Calculated properties

BaFeTeO6 (P312), neutral O vacancy (V(O)), calculated in a cell of 27 atoms / r²SCANh / calculated widest band gap in the vicinity of the Fermi level 1.946 eV / calculated E_LUMO − E_HOMO 1.946 eV / M_tot per cell 14 μB / highest spin moment of any atom 4.094 μB